| compound | space group | system | theory | result |
|---|---|---|---|---|
| Cs2HgPo2 | C2/m | +0.5% uniaxial strain along [001] | PET-MAD-S 1.6 (machine-learned potential) | energy relative to the unstrained cell 0.334 meV/atom; uniaxial stress, positive in tension 0.094 GPa |
| Li3Tl | Fm-3m | (111) biaxial strain, ε = +0.5% | HSE06 | calculated band gap 0.00 eV |